Computed values

Within r2SCAN, MnCu$_{3}$ (I4/mmm) is found to have a shear modulus μ of 60.8 GPa, a modulus of elasticity of 159 GPa, a Poisson coefficient of 0.30, a volumetric mass density of 8.25 g/cm3, a bulk modulus of 135 GPa and a universal anisotropy of 1.5.
Within r2SCAN, ScMoMn$_{4}$ (F$\bar{4}$3m) is found to have a color coordinate L* of 79, an a* of 0.00, a colour coordinate b* of 1 and a CIELAB chroma of 1.
Within r2SCAN+U, Li$_{3}$Mn$_{3}$Ti$_{2}$O$_{10}$ (P$\bar{1}$) is found to have a formation energy of -2.5 eV per atom.
Within r2SCAN, Sc2ZrTiP4 (P2/m) is found to have a cell volume per atom of 18 A^3/atom.
Sc$_{2}$Rh$_{3}$Pt$_{3}$ (Pmmm) was studied in r2SCAN, where its interband part of Im ε(ω) at a photon energy of 0.5 eV equals 28, its interband part of Im ε(ω) at a photon energy of 0.75 eV equals 41, its interband part of Im ε(ω) at a photon energy of 1 eV equals 44, its interband part of Im ε(ω) at a photon energy of 1.25 eV equals 40, its interband part of Im ε(ω) at a photon energy of 1.5 eV equals 37 and its interband part of Im ε(ω) at a photon energy of 2 eV equals 17.
Within r2SCAN+SOC, Ag4PbCl6 (Cm) is found to have a valence-band spin splitting of 37 meV, a spin splitting Δ$_{CB}$ of 16 meV and a conduction-band spin-splitting coefficient α of 0.34 eV Å.
Within r2SCAN+rVV10, La$_{8}$GeAs$_{3}$Se$_{4}$ (R$\bar{3}$m) is found to have a ρ × λ (worst axis) of 24.1 ×10⁻¹⁶ Ω m².
Ba2CdReO6 (Fm-3m) was studied in HSE06, where its calculated lowest direct bandgap equals 1.40 eV.
Na3Sc2USe6 (C2/m) was studied in HSE06, where its calculated electronic band gap equals 0.9 eV.
Within r2SCAN, Ag$_{3}$Au$_{2}$Ge (Imma) is found to have an interband part of Im ε(ω) at a photon energy of 3 eV of 9.4 and an interband part of Im ε(ω) at a photon energy of 5 eV of 4.6.
C$_{12}$H$_{12}$N$_{4}$O$_{8}$P$_{2}$Zn$_{2}$ (P2$_{1}$/c) was studied in r2SCAN+SOC, where its valence-band spin splitting equals 0.00 meV, its valence-band spin-splitting coefficient α equals 0.00 eV Å, its spin splitting Δ$_{CB}$ equals 0.00 meV and its conduction-band spin-splitting coefficient α equals 0.00 eV Å.
Within r2SCAN, Sr2Pd2Al (C2/c) is found to have an absorption cross section per unit volume of a small sphere in water from 400 to 700 nm of 33 μm²/μm³ and an absorption cross section per unit volume of a small sphere in water from 700 to 1350 nm of 4.7 μm²/μm³.
Within r2SCAN, Y$_{2}$RhCuAl$_{4}$ (Amm2) is found to have an unscreened free-electron (Drude) plasma energy of 3.61 eV, a minimum unscreened ħω_p over polarizations of 2.54 eV, a lowest plasmon energy of 14.74 eV, a negative of the ratio of the real to the imaginary part of the permittivity at 633 nm of 0.05, a solar absorptance at zero transmittance of 43 % and a visible light transmission (VLT) through a 10 nm film of 24 %.
K$_{6}$CuSi$_{2}$O$_{8}$ (P$\bar{1}$) was studied in r2SCAN, where its calculated lowest direct bandgap equals 1.70 eV.
BaAlTaO5 (C2/c) was studied in r2SCAN+SOC, where its valence-band spin splitting equals 0.00 meV, its valence-band spin-splitting coefficient α equals 0.00 eV Å, its spin splitting Δ$_{CB}$ equals 0.00 meV and its conduction-band spin-splitting coefficient α equals 0.00 eV Å.
Within r2SCAN, ScNi$_{6}$Si$_{4}$ (P$\bar{6}$m2) is found to have an absorption cross section per unit volume of a small sphere in water from 400 to 700 nm of 15 μm²/μm³ and an absorption cross section per unit volume of a small sphere in water from 700 to 1350 nm of 6.4 μm²/μm³.